Calculated properties

Compound  System  Method  Remark  Result
NH$_{2}$/NH-terminated β-Si$_{3}$N$_{4}$(0001) (6.0 NH$_{2}$ nm⁻², 6.0 NH nm⁻²)  band of the N-H stretch of hydrogen-bonded NH2 bonded to Si (one mode per cell) at the reacting site after the step N-HfCl2(NH2)* + NH3 → N-HfCl(NH2)2* + HCl (earlier: HfCl4 binds at N-H and loses Cl as HCl, then NH3 replaces the grafted group's Cl with NH2, releasing HCl), cell area 1.5 nm²  rev-vdW-DF2  not checked against measurements; the product may have lower forms  infrared intensity per cell for polarization perpendicular to the surface 29 km/mol
otherwise clean Si0.25Ge0.75(001)-2×1  band of the bend of SiH bonded to two Ge and Si (the lower in wavenumber of 2 such; one mode per cell) at the reacting site before the step H* + H* → H2(g) (at neighbouring atoms of two dimers in one row (Si-H and Si-H)), cell area 2.5 nm²  GGA-PBEsol  not checked against measurements  infrared intensity per cell for polarization perpendicular to the surface 0.0 km/mol
Rh(111) (clean)  band of the Ni-C stretch of C bonded to Ni and O (one mode per cell) at the reacting site after the step Ni(CO)4 → Ni(CO)3* + CO*, cell area 1.0 nm²  rev-vdW-DF2  not checked against measurements; the product may have lower forms  infrared intensity per cell for polarization perpendicular to the surface 12 km/mol
hydroxylated α-Al$_{2}$O$_{3}$(1$\bar{1}$02) with terminal and bridging OH densities of 4.1 and 4.1 nm⁻²  band of the rock of CH3 bonded to Si (the highest in wavenumber of 3 such; 3 modes per cell) at the reacting site after the step O-H* + SiMe3(NMe2) → O-SiMe3* + HNMe2, cell area 1.2 nm²  GGA-PBEsol  not checked against measurements; the product may have lower forms; rough, from few k-points  IR intensity per cell summed over both in-plane directions 300 km/mol
α-cristobalite SiO2(101) with 2.4 OSiMe3 and 2.4 OH per nm²  band of the rock of CH3 bonded to Si (the highest in wavenumber of 3 such; one mode per cell) at the reacting site after the step O-H* + HfCl4 → O-HfCl3* + HCl, 1.6 nm² cell  r²SCAN+rVV10  not checked against measurements; one of several forms of this termination; the product may have lower forms  infrared intensity per cell for polarization perpendicular to the surface 13 km/mol
hexagonal La$_{2}$O$_{3}$(0001) hydroxylated to 10.0 OH groups per nm²  band of the bend of OH bonded to three La (the 3rd highest in wavenumber of 3 such; 2 modes per cell) at the reacting site after the step O-HfCl3* + H2O → O-HfCl2(OH)* + HCl (earlier: HfCl4 binds at O-H and loses Cl as HCl), cell area 1.2 nm²  rev-vdW-DF2  not checked against measurements; one of several forms of this termination; the product may have lower forms; less sure, as it couples to atoms that were held  infrared intensity per cell for polarization perpendicular to the surface 6.6 km/mol
Ru(0001) (clean)  band of the C-H stretch of CH3 bonded to N (the highest in wavenumber of 3 such; 2 modes per cell) at the reacting site after the step SiMe3* → SiMe2* + Me* (earlier: SiMe3(NMe2) dissociates at its bond to NMe2), cell area 1.0 nm²  r²SCAN+rVV10  not checked against measurements; the product may have lower forms  infrared intensity per cell for polarization perpendicular to the surface 44 km/mol
Co(0001) (clean)  band of the bend of CH bonded to two C and Co (mixed with the bend of CH bonded to two C; the highest in wavenumber of 3 such; 2 modes per cell) at the reacting site after the step aniline → NHPh* + H* (aniline dissociates at a bond to H), cell area 0.8 nm²  GGA-PBEsol  not checked against measurements; the product may have lower forms  infrared intensity per cell for polarization perpendicular to the surface 0.2 km/mol